DFT results

Within SevenNet-0 (machine-learned potential), Ti2TaSi2 in P4/mbm, no. 127 is found to have a bulk modulus of 163 GPa.
ZnCd5S4Te2 in P1, no. 1 was studied in Stillinger-Weber (force field), where its transverse speed of sound in a polycrystal equals 2.467 km/s and its elastic Debye temperature equals 273.6 K.
AgAu2Cu2 in C2/m, no. 12 was studied in r2SCAN+SOC, where its volume equals 15.1 Å³/atom.
GaBNAs in P-6m2 was studied in MACE-MPA-0+D3(BJ) (machine-learned potential) (remark: doubtful: it relaxed to a cell whose proportions differ from the given one's by over 8%), where its lowest optical phonon at the zone centre (negative if imaginary) equals -195.6 cm⁻¹.